Simulation summary

| compound | space group | case | theory | remark | result |
|---|---|---|---|---|---|
| cubic yttria | No. 206 | complex formed by substitutional hafnium on the yttrium site and substitutional calcium on the yttrium site (HfY–CaY), charge 0, on the Y site with 6 O at 2.25 to 2.33 Å and the Y site with 6 O at 2.28 Å, atom: Hf with 6 O at 2.05 to 2.21 Å, part of the defect | HSE06 ΔSCF on r2SCAN geometries | such values missed their lab check, which had only other elements; the frozen core may make Hf's shifts 10 to 20% too large | Hf 4f XPS chemical shift vs. Hf on the Y site (q = +1) -0.37 eV |
| hexagonal lanthana | No. 164 | complex formed by substitutional hafnium on the lanthanum site and substitutional hafnium on the lanthanum site (HfLa–HfLa), charge +2, on the O site with 4 La at 2.37 to 2.45 Å, atom: Hf with 6 O at 2.07 to 2.22 Å, part of the defect | PBEsol ΔSCF on r2SCAN geometries | such values missed their lab check, which had only other elements; the frozen core may make Hf's shifts 10 to 20% too large | Hf 4f XPS chemical shift vs. Hf on the La site (q = +1) 0.09 eV |
| HfO2/SiO2 bilayer on (001)-oriented Si0.5Ge0.5 epitaxially strained to the Si lattice | - | Hf atom (bonded to 8 O at 2.08 to 2.46 Å; 2.1 Å into the amorphous HfO2 from the SiO2/HfO2 interface nearest the channel's upper face) in a stack | r2SCAN ΔSCF on HSE06 geometries | atoms' shifts narrowly missed their lab check; one small model of the interface; the alloy is an ordered stand-in; a final state kept from drawing electrons into an empty level; the frozen core made Hf's shifts 21% too large in test molecules | Hf 4f core-level shift with respect to the mean binding energy in the a-HfO2 interior 0.36 eV |
| monoclinic HfO2 | P21/c | F on O's site next to Sc on Hf's site, charge 0, on the O site with 3 Hf at 2.04 to 2.14 Å, atom: Hf with 6 O at 2.03 to 2.22 Å and 1 F at 2.13 Å, 2.1 Å from the defect | HSE06 ΔSCF on r2SCAN geometries | such values missed their lab check, which had only other elements; the frozen core may make Hf's shifts 10 to 20% too large | ΔBE(Hf 4f) vs. defect-free bulk 0.30 eV |
| non-crystalline HfO2 on top of a single MoS2 monolayer | - | Hf atom (bonded to 5 O at 1.90 to 2.12 Å; 2.2 Å from the defect's centre; 5.2 Å into the amorphous HfO2 from the interface) at an O vacancy (charge +2; 3.1 Å into the amorphous HfO2 from the interface) in a stack | r2SCAN ΔSCF on HSE06+D3(BJ) geometries | atoms' shifts narrowly missed their lab check; one small model of the interface; the frozen core made Hf's shifts 21% too large in test molecules | Hf 4f chemical shift from the average binding energy in the bulk-like region of the amorphous HfO2 in the absence of the defect 0.66 eV |
| amorphous SiO2 with an amorphous HfO2 overlayer | - | Hf atom (bonded to 6 O at 2.03 to 2.22 Å; 4.9 Å from the defect's centre; 3.2 Å into the amorphous HfO2 from the interface) at interstitial O (charge 0; 0.7 Å into the amorphous SiO2 from the interface) in a stack | r2SCAN ΔSCF on HSE06 geometries | atoms' shifts narrowly missed their lab check; one small model of the interface; includes a wider rearrangement of the stack; atoms move off their sites; the frozen core made Hf's shifts 21% too large in test molecules | defect-induced shift in the Hf 4f binding energy of the same atom -0.04 eV |
| amorphous InGa3Zn2O8 with an amorphous HfO2 overlayer | - | Hf atom (bonded to 6 O at 1.98 to 2.22 Å; 2.0 Å from the defect's centre; at the interface) at an O vacancy with added 2 H (charge +4; 1.0 Å into the amorphous HfO2 from the interface) in a stack | r2SCAN ΔSCF on HSE06 geometries | atoms' shifts narrowly missed their lab check; one small model of the interface; includes a wider rearrangement of the stack; the passivant doesn't stay bonded at the defect; the frozen core made Hf's shifts 21% too large in test molecules | Hf 4f chemical shift from the average binding energy in the bulk-like region of the amorphous HfO2 in the absence of the defect 0.52 eV |